ωB97M-V//ωB97X-D3(BJ) gives the gas-phase dissociation InMeCl2⁺ → InCl2 + CH3⁺ (remark: not checked against measurements) a ΔE of dissociation at 0 K of 2.55 eV.

ωB97M-V//ωB97X-D3(BJ) gives bond cleavage in gaseous PdOCl⁻ yielding PdO⁻ and a neutral Cl atom (remark: not checked against measurements) a ΔE of dissociation at 0 K of 4.75 eV.

ωB97M-V//ωB97X-D3(BJ) gives loss of F⁺ from gas-phase CrOF3⁺ leaving neutral CrOF2 (remark: not checked against measurements; unsure, as CCSD(T) disagrees; the double hybrid and the other functionals disagree) a ΔE of dissociation at 0 K of 9.28 eV.

ωB97M-V//ωB97X-D3(BJ) predicts that loss of Cl⁺ from gas-phase RhCl(CO)2⁺ leaving neutral Rh(CO)2 (remark: not checked against measurements) has a ΔE of dissociation at 0 K of 7.49 eV.